DFT results

| Crystal | Case | Theory | Remark | NQCC of ¹¹⁵In [MHz] | N↑ − N↓ in the atom's Voronoi cell [electrons] |
|---|---|---|---|---|---|
| cubic diindium trioxide | substitutional C on the O site (CO), charge +3, spin 1/2, about C1 symmetry, nucleus: In with 5 O at 2.04 to 2.33 Å, 3.8 Å from the atom with the most spin | PBEsol on HSE06 geometries | this charge is never the stable one | 368 | 0.029 |